DFT results

When the (001) ordered Ta0.5Nb0.5W surface in C2/c (film 6.9 angstroms in thickness) is calculated with PBE, the surface energy is 2.83 J/m².
We ran PBEsol on the (11-20) Mo1 Ru1 surface in P-6m2 (film 6.8 angstroms in thickness) and found that its surface energy is 3.02 J/m².
We ran MACE-MPA-0 (machine-learned potential) on the (100) O4 Sn1 Ti1 surface in Pmn21 (film 7.7 angstroms in thickness) and found that its surface energy is 1.55 J/m².
When the (110) surface of rock-salt NaCl in Fm-3m (8.0 Å film) is calculated with PBE+D3 (remark: doubtful: it includes the strain energy of another functional's geometry), the surface energy is 0.48 J/m². In the lab, NaCl (Fm-3m) shows a surface energy of 0.3 J/m² (single crystal).
When the (001) surface of Au3Ag2 in Immm (7.2 Å film) is calculated with PBEsol, the surface energy is 1.17 J/m².
When the (001) baddeleyite-type TiO2 surface (film 12.3 angstroms in thickness) is calculated with r2SCAN (remark: doubtful: it includes the strain energy of another functional's geometry), the surface energy is 1.03 J/m². Experiment gives TiO2 (rutile, P42/mnm) a mean surface energy of 2.2 J/m² (calorimetry).
When the (001) surface of WMo2 in Fmmm (13.3 Å film) is calculated with WC (remark: doubtful: it includes the strain energy of another functional's geometry), the surface energy is 3.11 J/m².
When the (11-20) surface of GaAl2Sb3 in P3m1 (8.8 Å film) is calculated with MACE-MPA-0+D3(BJ) (machine-learned potential), the surface energy is 0.70 J/m².
When the (010) Mo2 S4 Ti1 surface in C2/m (film 4.7 angstroms in thickness) is calculated with LDA, the surface energy is 1.38 J/m².
We ran PBEsol on the (110) Eu1 S1 surface in Fm-3m (film 12.1 angstroms in thickness) and found that its surface energy is 1.07 J/m².
When the (11-20) Ag1 Br2 Cu1 surface in R3m (film 4.1 angstroms in thickness) is calculated with PBEsol, the surface energy is 0.11 J/m².
When the (11-20) In1 Pb1 Te2 surface in R-3m (film 4.5 angstroms in thickness) is calculated with PBE, the surface energy is 0.15 J/m².